Simulation summary

* GaZnCuSi3S3 in #12: HSE calculated direct gap E_g^dir 0.49 eV
* Pt17NiS36 in #10: r2SCAN+rVV10 V/N 18.6 Å3/atom